Simulation summary

3C-SiC [F-43m], vanadium on the carbon site
functional: DD-RSH-CAM
nearest-neighbour V–C distance, charge state +3: 2.00 Å
displacement of V from the lattice site in charge state +3: 1.54 Å
nearest-neighbour V–C distance, charge state +2: 2.01 Å
displacement of V from the lattice site in charge state +2: 1.48 Å
nearest-neighbour V–C distance, charge state +1: 2.12 Å
displacement of V from the lattice site in charge state +1: 1.30 Å